Calculated properties

## AsPS3 [Pc]
MS-PBEl results
remark: doubtful: it includes the strain energy of another functional's geometry
ΔHf: -0.10 eV/atom

## W3Fe [Cmmm]
HSE06 results
ΔHf: 0.13 eV/atom

## Rb₂Mg₃SiAs₄ [#21]
r2SCAN results
ΔHf: -0.70 eV/atom

## Li6S2Se [I4/mmm]
HSE06 results
ΔHf: -1.43 eV/atom